DFT results

MgO (Fm-3m), Sc on Mg's site next to a vacancy of Mg, charge +1, spin 1, about C2v symmetry, nucleus: Mg with 6 O at 2.00 to 2.23 Å, 2.23 Å from the atom with the most spin, mean of 2 alike by DD-PBE0 on HSE06 geometries (remark: HSE06, which gave the structure, may spread the hole too far; the isotropic part lacks core polarization) → isotropic hyperfine constant a(²⁵Mg) 2.66 MHz, ²⁵Mg axial hyperfine parameter b (A∥ = a + 2b) -0.46 MHz
α-quartz SiO2 (P3_221), interstitial K neighboring a Mg-for-Si substitution (K_i–Mg_Si), charge 0, spin 1/2, about C1 symmetry, nucleus: Mg with 4 O at 1.82 to 2.03 Å, part of the defect, 1.88 Å from the atom with the most spin by DD-PBE0 on HSE06 geometries (remark: HSE06, which gave the structure, may spread the hole too far; the isotropic part lacks core polarization) → isotropic hyperfine constant a(²⁵Mg) 4.45 MHz, ²⁵Mg axial hyperfine parameter b (A∥ = a + 2b) -0.26 MHz
β-Ga2O3 (C2/m), F on O's site next to Mg on Ga's site, charge +1, spin 1/2, on the O site with 3 Ga at a mean 1.91 Å and the Ga site with 6 O at a mean 2.00 Å, about C1 symmetry, nucleus: Mg with 5 O at 1.96 to 2.13 Å and 1 F at 2.11 Å, part of the defect, 2.13 Å from the atom with the most spin by PBEsol on HSE06 geometries (remark: the isotropic part lacks core polarization) → isotropic hyperfine constant a(²⁵Mg) 1.93 MHz, ²⁵Mg axial hyperfine parameter b (A∥ = a + 2b) -0.15 MHz
bixbyite In2O3 (Ia-3), Si-for-In substitution neighboring a Mg-for-In substitution (Si_In–Mg_In), charge +1, spin 1/2, on the In site with 6 O at a mean 2.18 Å and the In site with 6 O at a mean 2.19 Å, about C1 symmetry, nucleus: Mg with 5 O at 2.06 to 2.15 Å, part of the defect, 2.13 Å from the atom with the most spin by PBEsol on HSE06 geometries (remark: a lower, rearranged state exists; the isotropic part lacks core polarization) → isotropic hyperfine constant a(²⁵Mg) 2.15 MHz, ²⁵Mg axial hyperfine parameter b (A∥ = a + 2b) -0.20 MHz
Hf1 O2 (Pca2_1), Sc-for-Hf substitution neighboring a Mg-for-Hf substitution (Sc_Hf–Mg_Hf), charge 0, spin 1/2, about C1 symmetry, nucleus: Mg with 7 O at 1.98 to 2.43 Å, part of the defect, 2.43 Å from the atom with the most spin by DD-PBE0 on HSE06 geometries (remark: a lower, rearranged state exists; the electron may be partly the host's own; the isotropic part lacks core polarization) → isotropic hyperfine constant a(²⁵Mg) 0.92 MHz, ²⁵Mg axial hyperfine parameter b (A∥ = a + 2b) -0.24 MHz
h-BN (P63/mmc), B on N's site next to Mg on B's site, at the measured lattice, charge 0, spin 1/2, about C1 symmetry, nucleus: Mg with 3 N at 1.92 to 2.15 Å, part of the defect, 2.28 Å from the atom with the most spin by DFT-HSE06 (remark: the isotropic part lacks core polarization) → isotropic hyperfine constant a(²⁵Mg) -18.4 MHz, ²⁵Mg axial hyperfine parameter b (A∥ = a + 2b) -1.85 MHz
4H-SiC (P63mc), Mg on Si's site next to S on C's site, 4H polytype, charge +1, spin 1/2, on the quasi-cubic site of C and the quasi-cubic site of Si, about C1 symmetry, nucleus: Mg with 4 C at 2.02 to 2.57 Å and 1 S at 2.36 Å, part of the defect, 2.1 Å from the atom with the most spin by PBEsol on HSE06 geometries (remark: rough, as it's sensitive to the k-mesh; the isotropic part lacks core polarization) → isotropic hyperfine constant a(²⁵Mg) 2.88 MHz, ²⁵Mg axial hyperfine parameter b (A∥ = a + 2b) -3.08 MHz
corundum (Al2O3), Zn-for-Al substitution neighboring a Mg-for-Al substitution (Zn_Al–Mg_Al), charge +1, spin 3/2, about C1 symmetry, nucleus: Mg with 6 O at 1.93 to 2.33 Å, part of the defect, 2.33 Å from the atom with the most spin by PBEsol on HSE06 geometries (remark: the isotropic part lacks core polarization) → isotropic hyperfine constant a(²⁵Mg) 0.68 MHz, ²⁵Mg axial hyperfine parameter b (A∥ = a + 2b) -0.20 MHz